Compound, Symmetry, Functional, Result
tetragonal HfPdCu, "I4mm, No. 107", r2SCAN meta-GGA, shear modulus 63.4 GPa; Young's modulus 168 GPa; Poisson ratio 0.33; density 12.1 g/cm³; hydrostatic bulk modulus 163 GPa; universal anisotropy index 1.3
hexagonal Ca₂CuAuP₂, "P-6m2, No. 187", r2SCAN meta-GGA, reflectance (450 nm) 44 %; reflectance (550 nm) 48 %; reflectance (633 nm) 47 %; reflectance (650 nm) 46 %
tetragonal YZrAg₄, "P4/mmm, No. 123", r2SCAN meta-GGA, nearest neighbours (Ag–Ag) 2.93 Å; nearest neighbours (Zr–Ag) 2.93 Å; nearest neighbours (Y–Ag) 3.04 Å
tetragonal Fr₂EuCl₄, "I4/mmm, No. 139", r²SCAN+rVV10 shifted to the HSE06 gap, theoretical onset above band gap 0.41 eV; onset of direct absorption at 10 per μm 3.83 eV; direct absorption at 589 nm 0.00 per μm; efficiency of an ideal solar cell 0.5 μm thick by direct absorption 4.2 %